Calculated properties

HfSiC2 (P63mc) by HSE06@PBE => calculated electronic band gap 1.88 eV
orthorhombic Nb3HfO8 (Pmmm), +1.6% (001) biaxial strain by DFT (r2SCAN) => average volume per atom 12.3 Å^3/atom
cubic AlInCu (F-43m) by DFT-PBE => elastic tensor component C44 36.64 GPa, polycrystalline Poisson's ratio ν (Hill average) 0.301, polycrystalline longitudinal elastic wave velocity v_l 4.438 km s⁻¹, speed of sound (shear waves, polycrystal) 2.367 km s⁻¹, Debye temperature Θ_D from the average sound velocity 295.7 K
orthorhombic ordered Cd0.25Mg0.75S0.5Te0.5 (Cmm2) by SevenNet-0 (machine-learned potential) => E_f -0.98 eV per atom
rhombohedral YAgSTe (R3m) by DFT (LDA) (remark: doubtful: it includes the strain energy of another functional's geometry) => E_f -1.10 eV per atom
tetragonal ZnBa3P2S (P4/mmm), at 1 GPa by PBE+D3(BJ) => minimum optical phonon frequency ω_min at the Γ point (imaginary modes negative) 18.94 cm⁻¹
rhombohedral ordered Si0.5Ge0.5 (R-3m) by GW (G0W0@PBE) => calculated electronic band gap 0.96 eV; vs measured: Si0.5Ge0.5 (alloy, amorphous): optical gap = 1.45 eV (film, hydrogenated a-Si,Ge:H, about 50 at.% Ge, glow discharge, Tauc plot)
chalcopyrite-type LiPN2, -1.5% (001) biaxial strain by DFT (r2SCAN) => electron effective mass 0.43 m₀
zinc-blende cadmium selenide, +1% (001) biaxial strain by bond-order (force field) => strain energy 1.119 meV/atom, mean in-plane stress σ_∥ (positive = tensile) 0.623 GPa
cubic scandium mononitride (ScN) (F-43m), in the unit cell of InN by DFT-PBEsol => modulus of rigidity (Hill average) 47.78 GPa, Young's modulus E in the Hill approximation 123.0 GPa, elastic tensor component C11 135.8 GPa, elastic tensor component C12 76.50 GPa, elastic tensor component C44 65.78 GPa
tetragonal ordered Hf0.5Zr0.5O2 (P-4m2), +3% [001] uniaxial strain by DFT-PBEsol => average volume per atom 11.2 Å^3/atom
tetragonal CoSr2LiN2 (P42/mnm), non-spin-polarized by DFT-PBE => relative energy (reference: run with ferromagnetic initial moments) 516.3 meV per Co atom